DFT results

With PET-OMat-S+D3(BJ) (machine-learned potential), we obtain for the (11-20) surface of rhombohedral Hg4ZnTe5 (mercury zinc telluride) (space group #160) (slab thickness = 4.5 Å) a γ_surf of 0.25 J/m².

Calculations on a hexagonal titanium monosilicide(10-10) slab (space group #194) (slab thickness = 11.8 Å) with r²SCAN (remark: doubtful: it includes the strain energy of another functional's geometry) yield a γ_surf of 1.48 J/m².

With GGA-PBE, we obtain for a tetragonal Pd-Zn-Al compound PdZnAl4(100) slab (space group #97) (slab thickness = 6.2 Å) a γ_surf of 1.01 J/m².

With GGA-PBEsol, we obtain for the (100) surface of CoCu (space group C2/m) (4.0 Å film) a γ_surf of 1.96 J/m².

Calculations on a cubic La-Au compound LaAu(110) slab (space group #221) (slab thickness = 21.0 Å) with GGA-PBE (remark: doubtful: it includes the strain energy of another functional's geometry) yield a γ_surf of 0.62 J/m².

Calculations on the (010) surface of Cs2Rb (space group Fmmm) (11.3 Å film) with PET-OMat-S (machine-learned potential) yield a γ_surf of 0.03 J/m².

With GGA-PBE, we obtain for an orthorhombic disilicon dinitride oxide(010) slab (space group #36) (slab thickness = 5.5 Å) (remark: doubtful: it includes the strain energy of another functional's geometry) a γ_surf of 1.99 J/m².

Calculations on a fcc copper(111) slab (slab thickness = 6.2 Å) with PET-MAD-S 1.6 (machine-learned potential) yield a γ_surf of 1.60 J/m². In experiments on Cu (Fm-3m), the mean surface energy is 1.7 J/m² (solid-vapor).